Simulation summary

Calculations on a Pt atom (in C2H6Pt; bonded to 2 C, and to 2 Si and 2 Ni of the surface) of reacted Pt(MeCp)Me3 (split into C2H6Pt (on Ni and Si), C6H7 (on Ni and Si) and CH3 (on Si)) on bare NiSi(010), in the setting Pnma, whose b is the shortest axis (coverage 0.89 per nm²) with r2SCAN+rVV10 (remark: the thin slab distorts; the surface is metastable, as it has a lower form; other products may be lower) yield a shortest bond length Pt-C of 2.10 Å, a longest bond length Pt-C of 2.19 Å, a shortest bond length Pt-Si (to the surface) of 2.30 Å, a longest bond length Pt-Si (to the surface) of 2.37 Å, a shortest bond length Pt-Ni (to the surface) of 2.58 Å and a longest bond length Pt-Ni (to the surface) of 2.77 Å.